HSE06 run on aluminum nitride, Al vacancy (V(Al)), total magnetization (μB): 1 for q = -2, 0 for q = -3, metastable minimum for q = -2 finished: ΔQ (-2/-3) = 1.32 amu^½ Å, max. atomic displacement, -2/-3 = 0.13 Å
RPBE//r²SCAN+rVV10 run on a-Si3N4 with 4.3 NH2/nm² and 4.3 NH/nm², etch step (*N)2SiF2 + H2O(g) → (*N)SiF2(OH) + *NH (H2O breaking the Si-N back bond; once the site has reacted with 1 HF), Si site with initial bond lengths Si-F 1.59, 1.61 Å and Si-N 1.73, 1.75 Å, breaking the 1.73 Å bond, 1.16 nm² cell (remark: r2SCAN+rVV10 missed its lab check on barriers; its edge-sharing tetrahedra may be unusually reactive; one patch of a glass that a learned potential made; one site of one small amorphous model; the surface is metastable, as it has a lower form) finished: Ea (from the adsorbed state) = 1.69 eV, saddle-point energy relative to the separated-reactant asymptote = 1.66 eV, reverse barrier = 0.43 eV
PBE0-D3(BJ) run on the gas-phase reaction VOBr3 → VOBr2 + Br finished: V-Br bond distance to the departing ligand in the reactant complex = 2.276 Å, total Wiberg-Mayer bond order to the leaving ligand = 1.02, k_rel (relaxed force constant) of the bond undergoing dissociation = 233 N/m, q_Bader(leaving ligand) in the reactant = -0.42 e, electronic dissociation energy to unrelaxed fragments = 290 kJ mol⁻¹
r²SCAN+rVV10 run on m-Hf0.5Zr0.5O2 (010) slab in vacuum (P21/c, 2 cation layers), clean surfaces, Hf and Zr occupying alternate lattice planes (remark: not checked against measurements; it may have no barrier to the lower form; only metastable) finished: average bond length d_avg of O coordinated to 2 metal atoms at the surface with lower E_vac = 1.98 Å, mean Bader charge on O atoms coordinated by 2 cations on the lower-vacuum-level face = -1.21 e, average bond length d_avg of O coordinated to 3 metal atoms at the surface with lower E_vac = 2.14 Å, mean Bader charge on O atoms coordinated by 3 cations on the lower-vacuum-level face = -1.35 e
RPBE run on rock-salt HfN (Fm-3m) (remark: not checked against measurements; the phonons aren't converged) finished: ρλ at constant λ = 6.72 ×10⁻¹⁶ Ω m²
HISS + transition-state theory with a kT/h prefactor run on Si dangling-bond trap with three C back-bonds near the nitridated SiO2/4H-SiC interface on the polar faces, 0.7 Å into the 4H-SiC from interface 1, the Si face, (0001), of 4H-SiC against nitrided SiO2, total charge 0, reaction: Si• + H2 → Si-H + H (remark: one path at one site in one model; the same calculation in HSE06 missed its lab check) finished: base-10 logarithm of the zero-point-corrected forward rate in s⁻¹ at 125 °C = 6.7, base-10 logarithm of the zero-point-corrected forward rate in s⁻¹ at 400 °C = 9.4
optB88-vdW//rev-vdW-DF2 run on reaction Ru(cod)(CO)3* → Ru(CO)3* + cod* on Ru(0001), cod: 1,5-cyclooctadiene (remark: the same calculation in rev-vdW-DF2 missed its lab check; a ligand is bound by another atom than usual) finished: activation energy from the adsorbed reactant = 2.22 eV
DD-RSH-CAM run on hafnium orthosilicate (I41/amd), Ti replacing Hf (Ti(Hf)) (remark: this charge state isn't settled) finished: nearest-neighbor Ti-O distance (charge state +2) = 1.88 Å, off-centre displacement of the Ti atom at charge +2 = 0.33 Å, nearest-neighbor Ti-O distance (charge state 0) = 2.04 Å, off-centre displacement of the Ti atom at charge 0 = 0.00 Å, nearest-neighbor Ti-O distance (charge state -1) = 2.13 Å, off-centre displacement of the Ti atom at charge -1 = 0.00 Å
r²SCAN with half a core hole run on amorphous In-Ga-Zn oxide (In:Ga:Zn = 5:1:6), O atom (neighbours Zn at 1.98 Å (which has 5 O), Zn at 1.99 Å (5 O), Zn at 2.00 Å (5 O), In at 2.12 Å (5 O)), defect-free, quenched sample 4, 1 eV broadening, energy scale calibrated to ZnO's measured peak (remark: such values missed their lab check; a learned potential made the glass) finished: E_peak (O K-edge XAS, peak 5 of 5) = 546.6 eV
HSE06 on r²SCAN geometries run on glassy InGaZnO4, O atom (bonded to 2 In and 1 Zn at 1.88 to 2.09 Å), non-defective cell, melt-quench realization 2 (remark: such values missed their lab check; a learned potential made the glass) finished: ¹⁷O C_Q = 5.60 MHz
DD-r²SCAN run on wurtzite GaN (P63mc), Sb on N's site, net spin 1 μB at charge +1 and 0 μB at charge 0 (remark: such values missed their lab check) finished: ΔE_rel at q = +1, initial geometry q = 0 = 0.48 eV, dimensionless Huang–Rhys coupling constant S for the defect relaxing in charge state +1 from its charge 0 geometry = 11, effective vibrational quantum ħΩ at charge +1 along the generalized coordinate Q between charge states +1 and 0 = 36 meV, ΔE_rel at q = 0, initial geometry q = +1 = 0.53 eV, dimensionless Huang–Rhys coupling constant S for the defect relaxing in charge state 0 from its charge +1 geometry = 11, effective vibrational quantum ħΩ at charge 0 along the generalized coordinate Q between charge states +1 and 0 = 40 meV
r²SCAN + Landauer transport run on Sn substituting for Al at the Σ3 (112)[1-10] symmetric tilt grain boundary in CsCl-type RuAl, 4.59 solute atoms per nm² (remark: this method missed its lab check on pure metals' clean boundaries; the functionals differ widely on the added resistance; may not be converged) finished: ΔγGB (specific resistance change from the clean GB) = 0.018 fΩ m², resistance-area product = 0.673 fΩ m², ⟨R⟩, average electron reflection probability = 47.9 %, conductance per area from the Landauer formula = 0.7122 ×10¹⁵ S/m²